In2Pb4Sn (space group I4/mmm) was studied in r2SCAN+rVV10, where its magnetic moment equals 0.00 μB/atom.